DFT results

Pb2 S2 Se1 Sn1 (P3m1), (11-20) face, 4.3 Å film by HSE06@PBE -> electron affinity (EA) 3.07 eV
H4 Mn1 Na1 (Cmmm), (010) face, 6.8 Å film by PET-OMat-S (machine-learned potential) -> surface energy 0.08 J m⁻²
Hf1 N4 Si2 (Pm) by GFN1-xTB (tight binding) (remark: doubtful) -> electron effective mass 7.07 m_0
Bi1 I1 (P-1), tellurium incorporated on the iodine sublattice (site 4 of 4), 1 in 16 by r2SCAN+D3(BJ) -> net spin magnetization integrated over the cell 0.995 μB, largest on-site spin moment 0.338 μB